- MgZnS2 in Pna21, (320) surface: r²SCAN surface energy 0.57 J/m²
- AgMgInSe3 in Cm: HSE computed bandgap energy 1.19 eV
- Rh4Mn in I4/m, V_Rh^×, μ_Rh at the Rh-rich limit: r²SCAN formation energy 1.88 eV
- Mg24Ni7PdO32 in Pm-3m: r2SCAN+U volume 9.3 Å3/atom